Calculated properties

Crystal  Symmetry  Theory  Result
AgV6O15  P-1  r2SCAN+U  V_zz(Ag) -3.29 ×10²¹ V/m²; η_Q(Ag) 0.59
ZrPt₂Zn  Pmmn, orthorhombic  r²SCAN  V_zz(Zr) 1.87 ×10²¹ V/m²; η_Q(Zr) 0.00; Zr quadrupolar coupling constant C_Q (absolute value) 7.95 MHz; max. NQR freq. (Zr) 2.38 MHz; V_zz(Zn) -1.71 ×10²¹ V/m²; η_Q(Zn) 0.79